First-principles data

Task: estimate the r2SCAN result for ScAlNb2N4 (P-3m1).
Answer: bulk modulus 291 GPa

Task: estimate the r2SCAN result for ZrCo₃Ga₂ (No. 164).
Answer: bulk modulus 156 GPa

Task: estimate the r2SCAN result for Mn₃SiB (No. 221).
Answer: bulk modulus 76 GPa

Task: estimate the r2SCAN result for ScPt (No. 63).
Answer: bulk modulus 129 GPa

Task: estimate the r2SCAN result for Li₂Ti₂Te₃ (No. 194).
Answer: bulk modulus 44 GPa

Task: estimate the r2SCAN result for Zr3Ti2Fe2Pd4Sn5 (P42/nmc).
Answer: bulk modulus 125 GPa

Task: estimate the PBEsol result for NaMgTiTaO₆ (No. 4).
Answer: bulk modulus 162 GPa

Task: estimate the r2SCAN+rVV10 result for CaLaThB3N6 (P-1).
Answer: bulk modulus 145 GPa